Computed values

clean (100) surface of TiN, reaction W(CO)6 → W(CO)5* + CO* at a full inhibitor layer of aniline (bound by aniline → C6H6N* + ½ H2; 4.5 per nm²), 1.78 nm² cell, gas at 10 Pa by transition-state theory on r2SCAN+rVV10 (remark: not checked against measurements; an unconfirmed saddle; its electronic state is in doubt; with estimated vibrations) -> Arrhenius activation energy of the reaction from the adsorbed state (250 °C) 2.32 eV, log10 of the rate constant of the reaction from the adsorbed state in s⁻¹ (250 °C) -11.5, log10 of the forward rate per site in s⁻¹, ignoring the reverse reaction (250 °C) -21.9
amorphous HfO2 surface bearing 6.7 OH groups per nm², reaction Hf(NMe2)4 → HfC8H24N4(H)* (in which the surface's O-H bond parts, with what it took from the surface in brackets; Hf(NMe2)4 = tetrakis(dimethylamido)hafnium) at a full inhibitor layer of CF3C2H4SH (bound by CF3C2H4SH + OH* → C3H4SF3* + H2O; 3.3 per nm²), 1.19 nm² cell, gas at 10 Pa by transition-state theory on ωB97M-V//r2SCAN+rVV10 (remark: not checked against measurements; from a constrained structure, not a true saddle; one patch of a glass that a learned potential made; with estimated vibrations) -> Arrhenius activation energy of the reaction from the adsorbed state (250 °C) 0.23 eV, log10 of the rate constant of the reaction from the adsorbed state in s⁻¹ (250 °C) 7.7, log10 of the reverse rate constant in s⁻¹ (250 °C) 6.9, log10 of the forward rate per site in s⁻¹, ignoring the reverse reaction (250 °C) 0.2
amorphous SiO2 surface bearing 4.1 OH groups per nm², reaction O-H* + MoO2Cl2 → O-MoO2Cl* + HCl at a full inhibitor layer of benzoic acid (bound by PhCOOH + OH* → C7H5O2* + H2O; 3.4 per nm²), less one molecule per cell,, 1.45 nm² cell, gas at 10 Pa by transition-state theory on ωB97M-V//r2SCAN+rVV10 (remark: not checked against measurements; one patch of a glass that a learned potential made; the slab has a lower form; with estimated vibrations) -> Arrhenius activation energy of the reaction from the adsorbed state (400 °C) 1.03 eV